Within r2SCAN+D3(BJ), ZrHfCN (Pmn2<sub>1</sub>) is found to have a computed electronic band gap of 0.00 eV.
K<sub>3</sub>H<sub>2</sub>F (P-3m1) was studied in WC, where its computed electronic band gap equals 3.44 eV.